formula & case & method & remark & ΔEf at the gate-electrode Fermi level, O₂ and N₂ molecules as references [eV] \\
\hline
O on N's site in a stack of monoclinic HfO2(010) between TiN(001) electrodes with 7.5 more O per nm² & 4.4 Å deep in the electrode from interface 1, site with 6 Ti nearest neighbours, areal density 9.4×10¹³ cm⁻² & LAK & one site in one model; not checked against measurements & -2.15 \\